Calculated properties

transition-state theory on r²SCAN+rVV10 run on a-Ta₂O₅ (4.7 OH/nm²), reaction O-H* + Ru(EtCp)(dmpd) → O-Ru(EtCp)* + Hdmpd (Ru(EtCp)(dmpd) = (2,4-dimethylpentadienyl)(ethylcyclopentadienyl)ruthenium), 1.27 nm² cell, gas at 10 Pa (remark: not checked against measurements; one patch of a glass that a learned potential made; the slab has a lower form) finished: log10 of the prefactor of desorption of the gaseous product in s⁻¹ (250 °C) = 20.1, log10 of the rate constant of desorption of the gaseous product in s⁻¹ (250 °C) = 2.1
transition-state theory on r²SCAN+rVV10 run on clean Ru(0001) surface, reaction [C6H5N]H* + Hf(NEtMe)4 → [C6H5N]Hf(NEtMe)3* + HNEtMe (Hf(NEtMe)4 = tetrakis(ethylmethylamido)hafnium) at a full inhibitor layer of aniline (bound by aniline → C6H6N* + ½ H2; 1.9 per nm²), 1.57 nm² cell, gas at 10 Pa (remark: not checked against measurements; with estimated vibrations) finished: log10 of the prefactor of desorption of the gaseous product in s⁻¹ (250 °C) = 20.3
transition-state theory on r²SCAN+rVV10 run on a-SiO₂ (4.1 OH/nm²), reaction [C4H10O2Si]H* + Ru(EtCp)2 → [C4H10O2Si]Ru(EtCp)* + EtCpH (Ru(EtCp)2 = bis(ethylcyclopentadienyl)ruthenium) at a full inhibitor layer of butyltrihydroxysilane (bound by Si(nBu)(OH)3 + H* → SiC4H11O2* + H2O; 2.8 per nm²), 1.45 nm² cell, gas at 10 Pa (remark: not checked against measurements; one patch of a glass that a learned potential made; the slab has a lower form; with estimated vibrations) finished: log10 of the prefactor of desorption of the gaseous product in s⁻¹ (250 °C) = 20.5
transition-state theory on r²SCAN+rVV10 run on bare Co(0001), reaction [C2H5O]* + HfCl4 → Cl* + [C2H5O]HfCl3 at a full inhibitor layer of ethanol (bound by EtOH → C2H5O* + ½ H2; 5.4 per nm²), less one molecule per cell,, 1.47 nm² cell, gas at 10 Pa (remark: not checked against measurements; other bonds change too; the reference layer relaxed to a lower form; with estimated vibrations) finished: log10 of the prefactor of desorption of the gaseous product in s⁻¹ (250 °C) = 19.3, log10 of the rate constant of desorption of the gaseous product in s⁻¹ (250 °C) = 10.3